Calculated properties

Compound  Space group  System  Method  Remark  Result  lab value
Al$_{2}$W$_{3}$Nb$_{2}$Ta  C2, No. 5  -  SCAN  doubtful: it includes the strain energy of another functional's geometry  formation energy referenced to the R32 phases of Ta$_{3}$W$_{3}$Al$_{2}$ and Nb$_{3}$W$_{3}$Al$_{2}$ 0.151 meV per atom  -
Zn$_{3}$Pd  I4/mmm, No. 139  (100) slab, 9.2 Å thick layer  DFT-HSE06  -  calculated electronic band gap 0.00 eV  -
Ni$_{2}$Pd$_{3}$CoFe$_{6}$  P4mm, No. 99  -  PET-OMat-S (machine-learned potential)  -  G$_{H}$ 69.57 GPa; E$_{VRH}$ 171.6 GPa; elastic constant C$_{11}$ 212.1 GPa; elastic constant C$_{12}$ 6.22 GPa; elastic constant C$_{13}$ 90.36 GPa; elastic constant C$_{33}$ 180.4 GPa  -
rhombohedral LaGaO3  R-3c  neutral La vacancy, 30-atom cell  r2SCAN0  -  calculated widest gap in the density of states around E$_{F}$ 2.906 eV; total spin moment m$_{s}$ of the cell 3 Bohr magnetons; largest local spin magnetic moment μ$_{spin}$ 0.728 Bohr magnetons  undoped LaGaO3 (orthorhombic perovskite, Pnma): band gap 4.4 eV
Zn$_{2}$CaSrSi$_{2}$  P$\bar{3}$m1, No. 164  (11$\bar{2}$0) slab, 8.4 Å thick layer  HISS  -  calculated min. direct gap 1.038 eV  -
BaCaMg4Au6  I4/mmm  -  mBEEF  -  density of states within about 0.4 eV of the Fermi energy 0.396 states/eV per atom; formation energy referenced to the P4/mmm phases of CaMg$_{2}$Au$_{3}$ and BaMg$_{2}$Au$_{3}$ 29.31 meV per atom  -
L12 Pt3Sn  Pm-3m  Re substituting for Sn, 1 in 8  DFT-HSE06  -  density of states within about 0.4 eV of the Fermi energy 0.270 states/eV per atom; degree of spin polarisation around E$_{F}$ 11.29 %; largest local spin magnetic moment μ$_{spin}$ 1.877 Bohr magnetons  -
Sc2PAs  P4/mmm  Se substituting for As, 1 in 8  optB88-vdW  -  energy of substitution -1.08 eV  -